Relaxed structures from a DFT study of S on O's site near the interface of amorphous HfO2 on monolayer MoS2

They can include metastable forms and reference structures, such as a clean host or a free molecule. Learned potentials proposed many of the starting structures, and made any amorphous part.

A periodic cell (H8Hf46Mo16O95S33, charge +2), relaxed in r2SCAN+rVV10:
198
Lattice="12.6898 0 0 0 10.9897 0 0 0 19.6023" pbc="T T T"
S 7.553 1.648 1.519
S 1.212 1.669 1.525
S 4.376 1.652 1.516
S 10.725 1.681 1.548
S 2.801 4.384 1.536
S 5.976 4.373 1.527
S 12.32 4.38 1.539
S 1.23 7.107 1.489
S 4.385 7.14 1.51
S 7.552 7.125 1.495
S 10.726 7.081 1.529
S 2.821 9.902 1.479
S 5.966 9.91 1.518
S 9.116 9.929 1.5
S 12.311 9.93 1.518
S 9.149 4.37 1.558
Mo 1.247 8.952 3.013
Mo 7.545 8.966 3.044
Mo 10.705 8.953 3.016
Mo 2.791 0.731 3.071
Mo 5.965 0.733 3.077
Mo 9.134 0.737 3.085
Mo 12.316 0.764 3.08
Mo 1.22 3.477 3.104
Mo 4.39 3.472 3.084
Mo 7.553 3.47 3.093
Mo 10.733 3.485 3.125
Mo 2.81 6.223 3.072
Mo 5.973 6.223 3.065
Mo 9.127 6.216 3.081
Mo 12.334 6.222 3.074
Mo 4.387 8.978 3.055
S 12.327 9.855 4.539
S 1.209 1.633 4.64
S 4.378 1.635 4.638
S 2.824 4.399 4.65
S 5.968 4.403 4.639
S 10.719 7.147 4.604
S 1.236 7.153 4.619
S 4.396 7.154 4.617
S 7.544 7.153 4.623
S 2.793 9.878 4.61
S 5.971 9.88 4.625
S 9.141 9.854 4.577
S 7.54 1.638 4.651
S 10.712 1.628 4.669
S 9.129 4.402 4.664
S 12.332 4.414 4.664
H 9.043 10.177 6.775
H 9.051 3.311 7.035
H 11.261 7.42 6.981
O 2.52 1.941 7.171
O 12.071 2.546 7.341
O 12.153 7.519 7.34
O 11.845 10.659 7.309
O 9.115 10.864 7.449
H 6.351 5.289 7.486
O 3.67 6.574 7.508
O 1.613 4.705 7.559
O 6.881 6.101 7.598
Hf 10.71 1.217 7.698
O 4.322 9.729 7.78
O 9.017 2.793 7.858
O 5.399 3.852 7.874
O 1.915 9.719 7.935
O 11.049 5.036 8.109
Hf 3.613 4.705 8.186
Hf 3.099 0.437 8.29
O 5.194 1.036 8.271
Hf 1.075 2.795 8.284
O 7.625 8.996 8.442
Hf 12.658 9.274 8.377
Hf 0.134 5.789 8.48
Hf 3.28 8.134 8.592
Hf 6.602 2.52 8.742
Hf 6.005 10.168 8.751
O 1.332 7.452 9.015
Hf 7.259 7.098 9.195
O 1.081 1.049 9.27
O 9.145 6.444 9.333
O 7.501 0.678 9.409
Hf 9.708 4.474 9.428
O 10.719 8.843 9.417
O 2.969 3.159 9.507
O 5.312 7.941 9.468
Hf 9.126 10.054 9.494
O 10.453 0.715 9.6
O 7.735 4 9.762
O 0.436 4.147 9.798
O 3.588 5.564 10.028
O 3.201 0.086 10.307
O 0.476 9.65 10.347
O 12.201 6.498 10.364
O 5.94 2.479 10.642
O 10.851 3.117 10.634
O 3.116 8.238 10.736
O 5.821 10.296 10.689
O 6.615 6.117 10.934
Hf 10.225 7.35 10.936
O 8.472 8.516 10.899
Hf 0.869 7.859 11.106
Hf 1.221 0.439 11.153
Hf 4.701 6.793 11.209
O 10.237 5.344 11.264
Hf 2.962 3.937 11.354
O 8.87 10.862 11.424
Hf 6.871 0.885 11.505
Hf 12.142 4.628 11.55
Hf 10.235 1.477 11.569
Hf 6.902 4.137 11.653
Hf 4.076 10.001 11.795
O 8.343 2.387 11.916
O 1.506 5.263 11.917
O 1.798 2.232 12.023
O 4.864 4.465 12.058
O 11.639 8.222 12.103
O 12.084 0.64 12.255
O 5.292 8.435 12.451
O 2.181 10.208 12.511
O 4.941 0.571 12.745
Hf 8.389 9.307 12.877
O 3.687 6.565 12.984
O 1.444 7.761 12.972
O 8.34 4.689 13.054
O 9.296 7.376 13.052
O 12.275 3.476 13.231
O 7.318 10.967 13.348
O 12.068 5.978 13.391
O 6.417 2.877 13.49
O 10.011 1.485 13.646
O 2.945 3.844 13.618
O 10.035 9.808 13.785
Hf 1.943 5.962 13.899
Hf 1.296 2.596 14.02
O 6.07 5.851 14.044
Hf 11.132 7.781 14.104
Hf 11.546 0.215 14.214
Hf 8.502 2.905 14.152
Hf 4.873 4.136 14.343
Hf 4.942 7.541 14.262
Hf 1.673 9.281 14.306
Hf 8.086 6.231 14.424
O 7.184 8.296 14.438
Hf 5.886 0.809 14.524
O 12.368 9.337 14.484
O 1.23 0.444 14.553
O 3.67 9.194 14.747
Hf 11.591 4.712 14.949
O 4.586 2.209 15.19
O 0.99 4.499 15.175
O 9.998 6.051 15.179
O 12.354 2.07 15.3
O 3.66 5.708 15.284
O 1.757 7.407 15.293
O 10.093 3.303 15.453
O 7.782 4.439 15.481
O 7.555 1.64 15.554
O 5.683 10.3 15.785
O 12.108 6.793 15.853
O 2.164 2.419 16.043
O 10.176 8.633 16.126
O 5.163 7.681 16.296
O 11.589 0.115 16.452
O 5.316 4.277 16.545
O 7.802 6.883 16.549
Hf 6.942 8.742 16.517
O 1.571 9.602 16.55
Hf 1.169 0.661 16.613
Hf 3.848 9.44 16.825
Hf 11.129 2.302 16.915
Hf 4.163 2.301 17.135
O 11.832 4.279 17.066
Hf 1.206 3.88 17.165
Hf 10.453 6.876 17.186
Hf 0.964 7.575 17.15
O 3.189 0.425 17.281
Hf 7.23 4.946 17.299
Hf 3.854 5.871 17.278
O 8.079 10.273 17.284
Hf 7.626 1.433 17.516
Hf 10.086 10.079 17.508
O 1.74 5.773 17.581
O 3.073 7.815 17.759
O 9.707 1.181 17.859
O 0.316 2.102 17.877
O 5.71 1.412 17.974
O 3.184 3.862 17.968
O 7.807 3.272 18.13
O 5.565 9.237 18.146
O 9.196 5.49 18.151
O 12.035 7.267 18.29
O 5.641 5.953 18.431
O 9.603 8.356 18.562
H 5.787 10.045 18.631
H 9.521 4.765 18.697
H 5.782 6.75 18.96
S 12.335 10.22 19.133
H 9.966 8.127 19.429

A periodic cell (H8Hf46Mo16O95S33, charge +2), relaxed in r2SCAN+rVV10:
198
Lattice="12.6898 0 0 0 10.9897 0 0 0 19.6023" pbc="T T T"
S 11.227 6.935 1.428
S 9.613 9.74 1.423
S 1.73 1.501 1.529
S 7.983 1.486 1.486
S 11.226 1.49 1.471
S 0.148 4.213 1.495
S 9.616 4.204 1.476
S 7.985 6.948 1.519
S 1.751 6.963 1.538
S 0.226 9.735 1.528
S 4.844 1.49 1.574
S 3.303 4.236 1.596
S 6.41 4.234 1.552
S 4.848 6.998 1.62
S 3.329 9.721 1.571
S 6.42 9.733 1.557
Mo 0.115 0.59 3.045
Mo 9.617 0.569 3
Mo 11.211 3.312 3.037
Mo 9.626 6.05 3.008
Mo 0.118 6.056 3.039
Mo 8.043 8.806 3.036
Mo 11.213 8.787 2.953
Mo 3.273 0.563 3.127
Mo 6.446 0.568 3.104
Mo 1.7 3.309 3.11
Mo 4.869 3.309 3.147
Mo 8.033 3.315 3.051
Mo 6.447 6.056 3.123
Mo 1.752 8.781 3.101
Mo 3.283 6.056 3.156
Mo 4.88 8.818 3.157
S 11.194 6.983 4.531
S 0.09 9.702 4.547
S 9.665 9.706 4.52
S 1.646 1.466 4.639
S 8.064 1.486 4.605
S 11.168 1.473 4.585
S 0.078 4.239 4.615
S 9.633 4.239 4.591
S 8.08 6.985 4.614
S 4.868 1.468 4.692
S 3.275 4.216 4.712
S 6.489 4.22 4.669
S 1.663 6.959 4.671
S 4.885 6.974 4.712
S 3.276 9.723 4.7
S 6.508 9.725 4.668
H 9.015 10.105 6.686
H 11.155 7.406 7.003
O 2.421 1.991 7.221
H 8.986 3.359 7.157
O 11.994 2.564 7.342
O 11.805 10.625 7.26
H 6.229 5.382 7.389
O 12.042 7.471 7.378
O 9.071 10.8 7.351
O 6.624 6.262 7.526
O 3.568 6.601 7.532
Hf 10.667 1.178 7.593
O 1.503 4.726 7.581
O 5.256 3.842 7.744
O 4.217 9.753 7.821
O 8.905 2.768 7.926
O 1.817 9.725 7.952
Hf 3.516 4.715 8.177
Hf 3.002 0.46 8.311
O 5.074 1.047 8.26
Hf 0.981 2.813 8.327
O 10.945 4.927 8.368
O 7.47 8.969 8.44
Hf 12.57 9.254 8.394
Hf 0.019 5.783 8.534
Hf 6.483 2.546 8.636
Hf 3.174 8.159 8.608
Hf 5.883 10.183 8.841
O 1.221 7.453 9.039
Hf 7.092 7.054 9.212
O 7.419 0.65 9.268
O 0.932 1.065 9.28
O 8.986 6.365 9.381
O 10.588 8.815 9.373
Hf 9.002 10.054 9.4
O 10.398 0.696 9.493
O 2.921 3.177 9.519
O 7.394 4.293 9.556
Hf 9.511 4.336 9.6
O 5.192 8.046 9.557
O 0.583 4.225 9.939
O 3.529 5.585 10.058
O 3.052 0.161 10.32
O 12.07 6.512 10.395
O 0.344 9.646 10.355
O 5.853 2.49 10.519
O 11.044 3.132 10.597
O 2.955 8.256 10.759
O 8.319 8.526 10.807
O 5.694 10.541 10.779
Hf 10.074 7.315 10.851
O 6.397 6.178 11.032
O 8.479 2.602 11.113
Hf 0.813 7.852 11.139
Hf 1.053 0.47 11.175
Hf 2.704 4.029 11.315
Hf 4.509 6.895 11.283
O 8.8 10.893 11.347
Hf 7.006 1.031 11.43
Hf 10.216 1.525 11.393
O 10.145 5.305 11.355
Hf 6.707 4.134 11.518
Hf 12.075 4.661 11.593
Hf 3.932 10.136 11.829
O 1.355 5.539 11.929
O 1.588 2.324 12.026
O 11.518 8.229 12.056
O 4.701 4.299 12.175
O 11.952 0.687 12.298
O 5.122 8.548 12.448
O 1.98 10.229 12.483
Hf 8.142 9.268 12.75
O 9.158 7.371 12.909
O 8.073 4.655 13
O 1.371 7.899 13.037
O 4.422 0.537 13.084
O 6.71 2.42 13.065
O 3.619 6.546 13.133
O 7.036 10.867 13.194
O 9.717 1.607 13.434
O 12.149 3.636 13.366
O 2.59 4.054 13.611
O 12.091 6.169 13.668
O 9.802 9.793 13.652
Hf 10.977 7.911 13.909
Hf 1.668 6.098 13.985
Hf 1.134 2.641 14.055
O 5.882 5.92 14.137
Hf 11.114 0.276 14.201
Hf 8.386 3.004 14.253
Hf 4.473 4.466 14.33
Hf 7.908 6.265 14.326
Hf 4.918 7.737 14.311
O 7.046 8.265 14.316
Hf 5.781 0.876 14.447
Hf 1.506 9.449 14.36
O 12.145 9.49 14.507
O 1.553 0.58 14.579
O 3.456 9.117 14.846
O 4.675 2.531 15.062
O 9.851 6.29 15.093
Hf 11.427 4.891 15.207
O 12.308 1.815 15.314
O 0.783 4.62 15.356
O 3.309 5.809 15.442
O 1.26 7.545 15.407
O 10.067 3.318 15.473
O 7.688 4.499 15.484
O 7.473 1.743 15.586
O 5.666 10.306 15.709
O 2.141 2.663 16.074
O 9.165 8.931 16.108
O 10.716 0.222 16.205
O 5.152 7.799 16.332
O 11.758 6.681 16.448
O 7.664 6.866 16.409
Hf 1.332 0.799 16.591
O 5.14 4.491 16.581
Hf 7.011 8.891 16.602
O 1.386 9.763 16.592
Hf 3.856 9.514 16.843
Hf 11.038 2.225 16.959
Hf 4.133 2.596 17.037
O 3.292 0.564 17.138
Hf 9.842 7.217 17.059
O 11.703 4.168 17.202
Hf 0.646 7.779 17.244
Hf 1.062 4.008 17.295
Hf 7.042 5.081 17.3
Hf 3.647 6.025 17.404
O 7.778 10.614 17.523
Hf 7.54 1.651 17.583
Hf 9.777 10.188 17.647
O 2.914 7.938 17.7
O 0.251 2.028 17.846
O 1.433 5.957 17.792
O 11.13 8.644 17.859
O 5.612 1.719 17.953
O 3.06 4.047 18.039
O 9.64 1.335 18.147
O 7.729 3.508 18.199
O 9.035 5.696 18.178
O 5.502 9.331 18.183
O 8.477 8.383 18.364
O 5.506 6.105 18.474
H 9.443 4.948 18.631
H 5.765 10.11 18.691
H 5.655 6.939 18.942
H 8.252 8.034 19.236
S 0.653 9.902 19.2

A periodic cell (H8Hf46Mo16O95S33, charge +3, net moment 1 μB), relaxed in r2SCAN+rVV10:
198
Lattice="12.6898 0 0 0 10.9897 0 0 0 19.6023" pbc="T T T"
S 7.587 1.434 1.545
S 6.001 4.168 1.541
S 7.593 6.923 1.52
S 1.246 1.426 1.582
S 4.409 1.429 1.561
S 10.778 1.439 1.6
S 2.83 4.159 1.586
S 9.199 4.155 1.569
S 12.372 4.155 1.579
S 1.264 6.903 1.552
S 4.406 6.928 1.558
S 10.79 6.879 1.566
S 2.845 9.68 1.552
S 5.997 9.688 1.566
S 9.168 9.726 1.568
S 12.371 9.676 1.583
Mo 2.833 0.51 3.128
Mo 6.002 0.52 3.115
Mo 9.166 0.531 3.128
Mo 12.359 0.496 3.136
Mo 4.43 3.254 3.121
Mo 7.59 3.263 3.101
Mo 10.777 3.269 3.148
Mo 2.846 6 3.122
Mo 6.012 6.011 3.086
Mo 9.168 6.003 3.094
Mo 12.377 5.994 3.121
Mo 1.268 8.741 3.101
Mo 10.773 8.748 3.084
Mo 4.423 8.756 3.112
Mo 7.584 8.75 3.084
Mo 1.256 3.247 3.154
S 7.59 6.93 4.644
S 10.752 6.916 4.637
S 9.174 9.64 4.616
S 12.365 9.626 4.648
S 1.241 1.4 4.69
S 4.424 1.425 4.682
S 7.573 1.444 4.679
S 10.749 1.419 4.694
S 2.866 4.174 4.693
S 6.018 4.192 4.654
S 9.164 4.191 4.674
S 12.363 4.19 4.699
S 1.272 6.917 4.676
S 4.445 6.923 4.658
S 2.84 9.658 4.674
S 6.015 9.667 4.668
H 9.034 10.124 6.691
H 11.262 7.426 6.946
H 9.039 3.357 7.13
O 2.521 2.014 7.181
O 12.073 2.568 7.303
O 12.141 7.499 7.344
O 11.904 10.666 7.272
H 6.311 5.362 7.395
O 9.168 10.792 7.376
O 6.723 6.236 7.524
Hf 10.735 1.196 7.572
O 1.601 4.739 7.557
O 3.66 6.591 7.569
O 5.354 3.843 7.764
O 4.324 9.779 7.78
O 8.976 2.777 7.911
O 1.917 9.759 7.935
O 5.201 1.058 8.233
Hf 3.61 4.701 8.196
Hf 3.12 0.497 8.281
Hf 1.059 2.825 8.278
O 11.039 4.952 8.321
O 7.595 8.954 8.436
Hf 12.669 9.276 8.366
Hf 0.12 5.801 8.499
Hf 6.607 2.55 8.62
Hf 3.266 8.199 8.562
Hf 6.003 10.18 8.799
O 1.318 7.477 9.014
O 1.04 1.088 9.25
Hf 7.22 7.034 9.193
O 7.533 0.64 9.271
O 9.117 6.375 9.38
O 10.718 8.807 9.383
Hf 9.126 10.039 9.397
O 10.487 0.695 9.484
O 3.006 3.162 9.525
O 7.514 4.311 9.546
O 5.316 8.056 9.509
Hf 9.632 4.347 9.563
O 0.631 4.228 9.856
O 3.681 5.536 10.094
O 3.166 0.185 10.296
O 0.451 9.674 10.333
O 12.207 6.51 10.402
O 5.983 2.49 10.508
O 11.15 3.126 10.559
O 3.075 8.287 10.701
O 5.799 10.531 10.739
O 8.451 8.506 10.817
Hf 10.21 7.304 10.858
O 6.51 6.169 11.025
Hf 1.166 0.498 11.134
O 8.583 2.601 11.094
Hf 0.926 7.894 11.1
Hf 4.643 6.949 11.203
Hf 2.919 3.989 11.346
O 10.28 5.293 11.338
Hf 7.12 1.01 11.398
Hf 10.323 1.529 11.363
O 8.923 10.877 11.351
Hf 6.861 4.122 11.508
Hf 12.216 4.632 11.535
Hf 4.053 10.16 11.802
O 1.493 5.439 11.921
O 1.707 2.329 12.027
O 11.654 8.248 12.068
O 4.874 4.184 12.217
O 12.064 0.709 12.27
O 5.247 8.553 12.426
O 2.096 10.251 12.444
Hf 8.284 9.262 12.736
O 9.313 7.357 12.933
O 4.548 0.59 13.028
O 8.226 4.641 13.021
O 3.78 6.48 13.045
O 1.555 7.887 12.976
O 6.865 2.396 13.073
O 7.137 10.832 13.164
O 9.819 1.607 13.404
O 12.259 3.625 13.372
O 2.751 4.02 13.632
O 12.255 6.202 13.685
O 9.924 9.767 13.699
Hf 1.832 6.074 13.919
Hf 11.139 7.933 13.925
Hf 1.285 2.618 14.05
O 6.06 5.891 14.128
Hf 11.22 0.291 14.169
Hf 5.033 7.676 14.248
Hf 8.517 2.982 14.276
Hf 4.634 4.444 14.322
Hf 8.072 6.241 14.326
O 7.205 8.263 14.326
Hf 1.675 9.466 14.302
Hf 5.909 0.915 14.388
O 12.31 9.533 14.526
O 1.732 0.595 14.575
O 3.645 9.131 14.746
O 4.817 2.529 15.08
Hf 11.582 4.822 15.094
O 10.034 6.248 15.111
O 0.934 4.635 15.315
O 1.42 7.537 15.319
O 12.458 1.748 15.351
O 10.223 3.284 15.428
O 3.505 5.867 15.393
O 7.871 4.522 15.526
O 7.59 1.731 15.616
O 5.823 10.376 15.703
O 10.589 0.332 16.086
O 2.278 2.667 16.066
O 5.317 7.835 16.247
O 9.376 8.883 16.282
O 7.817 6.916 16.507
Hf 7.12 8.948 16.471
O 1.771 9.749 16.5
Hf 1.486 0.8 16.601
O 5.279 4.494 16.583
O 11.861 6.966 16.659
Hf 4.008 9.535 16.762
Hf 11.177 2.25 16.952
Hf 4.268 2.571 17.054
O 11.825 4.233 17.098
Hf 9.922 7.088 17.086
O 3.443 0.586 17.152
Hf 1.004 7.816 17.162
Hf 1.213 4.038 17.259
Hf 7.147 5.069 17.329
Hf 3.82 5.993 17.391
Hf 7.627 1.61 17.614
O 3.126 7.945 17.7
Hf 9.956 10.315 17.679
O 7.955 10.501 17.674
O 1.65 5.963 17.755
O 0.417 2.182 17.861
O 12.179 9.24 17.874
O 5.711 1.668 17.995
O 3.215 4.043 18.024
O 9.712 1.423 18.131
O 5.693 9.26 18.108
O 7.746 3.466 18.219
O 9.094 5.64 18.254
O 5.647 6.167 18.462
S 12.525 10.704 18.481
O 9.814 8.413 18.687
H 5.953 9.975 18.705
H 9.441 4.917 18.79
H 5.801 7.047 18.838
H 10.175 8.132 19.54

A periodic cell (H8Hf46Mo16O95S33, charge +3, net moment 1 μB), relaxed in r2SCAN+rVV10:
198
Lattice="12.6898 0 0 0 10.9897 0 0 0 19.6023" pbc="T T T"
S 7.591 1.465 1.542
S 6.006 4.199 1.54
S 1.271 6.935 1.549
S 7.598 6.953 1.517
S 2.853 9.713 1.548
S 1.254 1.461 1.579
S 4.413 1.462 1.559
S 10.783 1.474 1.596
S 2.836 4.192 1.585
S 9.205 4.186 1.567
S 12.378 4.187 1.577
S 10.796 6.908 1.563
S 4.412 6.96 1.556
S 6.001 9.721 1.561
S 12.38 9.709 1.581
S 9.175 9.76 1.558
Mo 2.839 0.542 3.126
Mo 12.364 0.531 3.132
Mo 6.007 0.552 3.112
Mo 9.172 0.562 3.123
Mo 4.435 3.286 3.12
Mo 7.596 3.294 3.099
Mo 10.783 3.301 3.148
Mo 2.853 6.033 3.121
Mo 6.018 6.043 3.085
Mo 9.173 6.034 3.092
Mo 12.383 6.027 3.119
Mo 1.277 8.773 3.098
Mo 4.43 8.789 3.109
Mo 7.59 8.782 3.078
Mo 10.777 8.779 3.078
Mo 1.261 3.28 3.152
S 7.596 6.964 4.641
S 10.756 6.95 4.634
S 9.181 9.671 4.609
S 12.371 9.658 4.642
S 1.246 1.433 4.687
S 10.753 1.448 4.693
S 4.43 1.456 4.681
S 7.579 1.474 4.676
S 2.872 4.207 4.694
S 6.024 4.224 4.653
S 9.17 4.222 4.673
S 12.37 4.223 4.699
S 1.279 6.951 4.675
S 4.451 6.957 4.658
S 2.846 9.69 4.672
S 6.022 9.698 4.665
H 9.03 10.125 6.69
H 11.267 7.424 6.931
H 9.032 3.354 7.129
O 2.518 2.011 7.184
O 12.066 2.567 7.306
O 12.139 7.495 7.343
O 11.895 10.663 7.274
H 6.305 5.358 7.391
O 9.16 10.792 7.377
O 6.718 6.231 7.523
Hf 10.728 1.196 7.573
O 1.595 4.735 7.558
O 3.655 6.586 7.568
O 5.348 3.838 7.763
O 4.317 9.774 7.781
O 8.97 2.774 7.911
O 1.91 9.754 7.935
O 5.194 1.052 8.234
Hf 3.603 4.696 8.194
Hf 3.113 0.492 8.281
Hf 1.054 2.821 8.278
O 11.032 4.949 8.322
O 7.589 8.95 8.436
Hf 12.662 9.272 8.364
Hf 0.113 5.797 8.497
Hf 6.599 2.545 8.619
Hf 3.26 8.193 8.561
Hf 5.996 10.175 8.798
O 1.312 7.472 9.015
O 1.033 1.082 9.249
Hf 7.212 7.03 9.191
O 7.526 0.636 9.274
O 9.108 6.37 9.38
O 10.711 8.803 9.383
Hf 9.12 10.036 9.397
O 10.479 0.694 9.486
O 3 3.158 9.525
O 7.509 4.303 9.547
O 5.309 8.051 9.509
Hf 9.626 4.343 9.563
O 0.624 4.223 9.855
O 3.673 5.532 10.092
O 3.158 0.181 10.297
O 0.443 9.669 10.333
O 12.2 6.506 10.401
O 5.976 2.485 10.508
O 11.142 3.12 10.56
O 3.068 8.283 10.7
O 5.791 10.526 10.739
O 8.444 8.502 10.817
Hf 10.202 7.3 10.855
O 6.503 6.163 11.024
Hf 1.158 0.492 11.133
O 8.575 2.594 11.101
Hf 0.919 7.889 11.099
Hf 4.635 6.942 11.202
Hf 2.91 3.985 11.344
O 10.272 5.29 11.338
Hf 7.113 1.005 11.398
Hf 10.315 1.524 11.367
O 8.917 10.872 11.353
Hf 6.853 4.116 11.507
Hf 12.209 4.628 11.533
Hf 4.045 10.154 11.8
O 1.484 5.434 11.921
O 1.697 2.324 12.026
O 11.646 8.243 12.067
O 4.865 4.179 12.216
O 12.057 0.702 12.275
O 5.238 8.546 12.427
O 2.087 10.244 12.444
Hf 8.277 9.257 12.736
O 9.305 7.352 12.933
O 4.537 0.58 13.031
O 8.218 4.636 13.02
O 3.772 6.473 13.044
O 1.548 7.88 12.975
O 6.853 2.391 13.075
O 7.128 10.826 13.165
O 9.812 1.598 13.412
O 12.249 3.624 13.37
O 2.742 4.013 13.632
O 12.248 6.197 13.688
O 9.914 9.762 13.707
Hf 1.825 6.067 13.918
Hf 11.13 7.927 13.923
Hf 1.274 2.613 14.047
O 6.051 5.885 14.128
Hf 11.215 0.283 14.173
Hf 5.024 7.67 14.248
Hf 8.505 2.976 14.275
Hf 4.626 4.437 14.32
Hf 8.063 6.235 14.325
O 7.196 8.258 14.326
Hf 1.666 9.457 14.302
Hf 5.9 0.908 14.389
O 12.303 9.523 14.523
O 1.718 0.587 14.575
O 3.635 9.124 14.75
O 4.807 2.522 15.079
Hf 11.574 4.818 15.094
O 10.025 6.243 15.111
O 12.446 1.753 15.343
O 0.926 4.627 15.317
O 1.413 7.529 15.319
O 10.211 3.283 15.427
O 3.498 5.86 15.393
O 7.859 4.516 15.524
O 7.583 1.724 15.617
O 5.813 10.37 15.705
O 10.622 0.308 16.109
O 2.266 2.656 16.066
O 5.31 7.829 16.246
O 9.364 8.881 16.288
O 7.809 6.909 16.505
Hf 7.11 8.942 16.471
O 1.756 9.741 16.505
Hf 1.475 0.79 16.598
O 5.268 4.485 16.583
O 11.852 6.962 16.659
Hf 3.998 9.526 16.764
Hf 11.161 2.248 16.947
Hf 4.257 2.562 17.052
O 11.816 4.227 17.1
Hf 9.912 7.083 17.085
O 3.43 0.577 17.15
Hf 0.998 7.803 17.163
Hf 1.201 4.025 17.259
Hf 7.137 5.064 17.328
Hf 3.81 5.981 17.391
Hf 7.614 1.607 17.617
O 3.117 7.933 17.698
Hf 9.937 10.307 17.693
O 7.941 10.497 17.676
O 1.641 5.95 17.753
O 0.397 2.159 17.852
O 12.18 9.22 17.898
O 5.698 1.661 17.995
O 3.203 4.031 18.023
O 9.7 1.416 18.126
O 5.683 9.249 18.11
O 7.737 3.462 18.218
O 9.083 5.636 18.253
O 5.636 6.159 18.46
S 12.515 10.669 18.525
O 9.802 8.406 18.689
H 5.941 9.958 18.714
H 9.427 4.917 18.797
H 5.788 7.037 18.842
H 10.154 8.12 19.545
